DFT results

CoO in Cmc21 by DFT (LDA) => computed band gap 0.00 eV
CdCsP in P4/nmm by TM => volume 28.7 Å³/atom
AlIn₂Ca₃ in Cmmm by rev-vdW-DF2 => volume 27.3 Å³/atom
Bi₂Cd₂Sr in P3̄m1 by HSE12s => bulk modulus 36 GPa